[DD-RSH-CAM] hawleyite (cadmium sulfide), +1.5% shear strain between [110] and [001]: theoretical band gap = 2.57 eV; vs measured: unstrained CdS (sphalerite, F-43m): band gap 2.42 eV (298 K)
[MACE-MPA-0 (machine-learned potential)] ordered MgPbS1.5Se0.5 (space group #35): formation energy = -0.83 eV per atom
[evGW0@PBEsol] sodium octafluorotantalate (Na3TaF8) (space group #15), at 2 GPa: theoretical smallest direct gap = 10.16 eV
[DFT (PBEsol)] Cr2Ru5Rh5 (space group #47): density of states within about 0.4 eV of the Fermi level = 1.126 states/eV per atom
[MACE-MPA-0+D3(BJ) (machine-learned potential)] ordered Ba0.5Ca0.5TiO3 (space group #25): volume = 12.4 Å³ per atom
[mBJ] Al2PbZrO6 (space group #146): hole mass (harmonic mean over directions) = 1.574 m_e
[SCAN] Ta2Zn (space group #69): density of states within about 0.2 eV of the Fermi level = 0.713 states/eV per atom, mean Fermi velocity = 4.740 10⁵ m/s
[hybrid DFT (HSE06)] ScInPbCl6 (space group #149): lattice constant a = 7.128 Å, lattice constant c = 6.763 Å, density = 3.235 g/cm³, mean distance to the nearest neighbour = 2.632 Å
[DD-r2SCANH] AlGaS2Se (space group #36): theoretical band gap = 3.62 eV
[DFT (r2SCAN)] SmAg2Ge2 (space group #139), -1% biaxial strain in the (001) plane: density of states within about 0.2 eV of the Fermi level = 0.889 states/eV per atom, spin polarisation near the Fermi level = 70.24 %, largest spin moment on one atom = 5.327 μB, energy relative to the unstrained cell = 0.252 meV/atom, mean in-plane stress, positive in tension = -1.162 GPa
[rev-vdW-DF2] CoI3 (space group #12), +0.8% uniaxial strain along [010]: theoretical smallest direct gap = 0.661 eV
[SevenNet-0 (machine-learned potential)] TiTaMn4 (space group #216): shear modulus (Hill average) = 33.81 GPa, Young's modulus (Hill average) = 95.99 GPa, elastic constant C11 = 241.8 GPa, elastic constant C12 = 177.6 GPa, elastic constant C44 = 35.01 GPa, Poisson's ratio (Hill average) = 0.420
[SG4] Lu3AlTe6 (space group #148): volume = 29.3 Å³ per atom
[MS-B86bl] V2NbB4 (space group #71), on the lattice of Zr2NbB4: density of states within about 0.2 eV of the Fermi level = 0.516 states/eV per atom
[DFT (r2SCAN)] L21 NbCo2Al: formation energy = -0.49 eV per atom
[MACE-MPA-0 (machine-learned potential)] Na2TaVS4 (space group #174): transverse speed of sound in a polycrystal = 2.935 km/s, elastic Debye temperature = 371.4 K